Task: estimate the HSE06-D3(BJ)//r2SCAN+rVV10 with a CCSD(T) cluster correction result for the etch step (*Si)(*SiH)2Si(NH2) + HCl(g) → (*Si)(*SiH)SiCl(NH2) + *SiH2 (HCl breaking the Si-Si chain bond) on Si(110), with one H on each top Si atom (1.25 nm² cell) (remark: not checked against measurements).
Answer: ΔE<sub>ads</sub> prior to reaction (< 0 when bound) -0.31 eV and energy change on forming the product from the separated reactants 0.94 eV